First-principles data

Neutral Zn$_{Cd}$ in MgCdZnO$_{3}$ [C2/m] (36-site supercell, all Δμ = 0 relative to the elemental phases) was studied in r2SCAN, where its E$_{f}$ equals -0.63 eV.